[revTPSS] tetragonal Ca2 Ge3 In1 Ir4 (space group P-4m2, tetragonal): electronic density of states near the Fermi level (within about 0.4 eV) = 0.420 states/eV per atom
[GGA-PBEsol] CdHg2Zn2Te5 (space group I-4m2), (100) surface, 4.5 Å film: calculated minimum direct band gap = 1.517 eV
[HSE] tetragonal Ca1 Mn1 Ni1 P2 (space group I-4m2, tetragonal), neutral missing manganese atom (v_{Mn}), 25-atom supercell: electronic density of states near the Fermi level (within about 0.4 eV) = 0.286 states/eV per atom
[rev-vdW-DF2] BaY2O2 (space group I4/mmm), (101) surface, 7.7 Å film: electron work function = 2.8 eV
[DFT-LDA] wolframite-type GaTaO4 (space group P2/c), (001) surface, 9.9 Å film (remark: doubtful: it includes the strain energy of another functional's geometry): E_surf = 1.8 J/m^2
[optB88-vdW] monoclinic Hf2 Se6 Sn1 (space group C2/m, monoclinic), sheet, layer count 1: electron affinity χ = 5.7 eV
[TM] tetragonal As2 Nb5 Si1 (space group I4/mcm, tetragonal) (remark: doubtful: it includes the strain energy of another functional's geometry): heat of formation = -0.8 eV/atom
[LC-ωPBE] orthorhombic Ba1 Ni1 O2 (space group Cmcm, orthorhombic), nickel-site rhodium (Rh_{Ni}), on 1 of 8 sublattice sites: calculated maximum gap around the Fermi energy = 7.137 eV, calculated energy separation between the highest filled and lowest empty states = 7.137 eV, total magnetic moment per cell = 1 μB, highest spin magnetic moment among all atomic sites = 0.637 μB
[r2SCAN+rVV10] cubic Co1 Ir1 Sc1 Sn1 (space group F-43m, cubic): net magnetization = 0.3 μB/atom
[HSE] Ga2AlN2P (space group P3m1): electronic density of states near the Fermi level (within about 0.4 eV) = 0.050 states/eV per atom
[vdW-DF] PdNi3B2 (space group Fmm2): electronic density of states near the Fermi level (within about 0.2 eV) = 0.580 states/eV per atom
[r2SCAN+SOC] cubic In1 Nb3 (space group Pm-3n, cubic), niobium-site gallium (Ga_{Nb}), on 1 of 24 sublattice sites: electronic density of states near the Fermi level (within about 0.4 eV) = 1.017 states/eV per atom
[SG4] monoclinic Al2 Ga1 In6 N10 Sc1 (space group C2, monoclinic) (remark: doubtful: it includes the strain energy of another functional's geometry): energy relative to the composition-weighted average of ScIn₃AlN₅ and GaIn₃AlN₅ in their Imm2 forms = 2.405 meV per atom
[r²SCAN] monoclinic Ag1 Sr2(010) slab (space group C2/m, monoclinic), film 8.6 angstroms in thickness: electronic density of states near the Fermi level (within about 0.2 eV) = 0.815 states/eV per atom
[r2SCAN+SOC] AlB2-type NbB₂ (space group P6/mmm, hexagonal): electronic density of states near the Fermi level (within about 0.4 eV) = 0.330 states/eV per atom
[rVV10] tetragonal Ba1 Ca1 Ga1 (space group P4/nmm, tetragonal) (remark: doubtful: it includes the strain energy of another functional's geometry): heat of formation = -0.3 eV/atom
[r²SCAN] tetragonal Hf2 Si1 (space group I4/mcm, tetragonal): electronic density of states near the Fermi level (within about 0.2 eV) = 0.343 states/eV per atom
[GGA-PBEsol] MgBeCd2Te4 (space group Cm), (010) surface, 11.0 Å film: E_surf = 0.3 J/m^2
[HSE] monoclinic Ni2 Pb2 Sn2 Zn1 (space group Cm, monoclinic): calculated band gap = 0.0 eV
[EAM (force field)] rhombohedral Mo3 Ti2(11-20) slab (space group R-3m, rhombohedral), film 6.6 angstroms in thickness: E_surf = 1.8 J/m^2
[HSE] hexagonal Ir1 Rh2 Zn3 Zr3(10-10) slab (space group P-62m, hexagonal), film 12.6 angstroms in thickness: calculated band gap = 0.0 eV
[r²SCAN] orthorhombic Ca3 Ga1 Mg2(010) slab (space group Cmmm, orthorhombic), film 16.1 angstroms in thickness: electronic density of states near the Fermi level (within about 0.2 eV) = 0.635 states/eV per atom
[PBEsol+D3] Engel's salt (KMgH₉C₂O₁₀), neutral oxygen self-interstitial (Oᵢ), 46-atom supercell: total magnetic moment per cell = 2 μB, highest spin magnetic moment among all atomic sites = 1.570 μB
[MACE-MPA-0+D3(BJ) (machine-learned potential)] monoclinic In1 Te1 (space group C2/m, monoclinic), neutral tellurium antisite on the indium site (Te_{In}) (site 3 of 3), supercell of 36 atoms, under indium-rich conditions: formation enthalpy = 1.6 eV
[r²SCAN] Li2CuPS4 (space group Aem2): volume = 19 A^3/atom
[HSE] tetragonal Ca1 Cl2 Cs2 I2 (space group I4/mmm, tetragonal), chlorine-site tellurium (Te_{Cl}), on 1 of 10 sublattice sites: calculated maximum gap around the Fermi energy = 3.022 eV, calculated energy separation between the highest filled and lowest empty states = 1.445 eV, total magnetic moment per cell = 1 μB, highest spin magnetic moment among all atomic sites = 0.598 μB
[GGA-PBEsol] Rh5NiAl4 (space group P4/mmm), (110) surface, 4.2 Å film (remark: doubtful): electronic density of states near the Fermi level (within about 0.2 eV) = 0.773 states/eV per atom, spin polarization ratio near the Fermi energy = -12.01 %
[HSE] orthorhombic Bi1 In2 Te1(001) slab (space group Cmcm, orthorhombic), film 12.4 angstroms in thickness: calculated band gap = 0.3 eV
[vdW-DF2] Mg2InSbN4 (space group Pmn21), Ge substituting for Sb, 1 in 4 (remark: doubtful: the moment doesn't fit the electron count, so bands are partly filled on this k-mesh): total magnetic moment per cell = 0.894 μB, highest spin magnetic moment among all atomic sites = 0.308 μB
[HSE] rhombohedral C1 Mn2 Zn1(11-20) slab (space group R3m, rhombohedral), film 8.4 angstroms in thickness (remark: doubtful): electron work function = 4.1 eV
[GGA-PBEsol] triclinic Ca2 Cl2 Ni1 O10 Te4 (space group P-1, triclinic): cell parameter a = 5.490 Å, b = 7.137 Å, cell length c = 8.601 Å
[r²SCAN] orthorhombic Ga1 In1 Pt4 Zn2 (space group Amm2, orthorhombic): mean nearest-neighbour (NN) distance of indium for a coordination number of 12 = 2.794 Å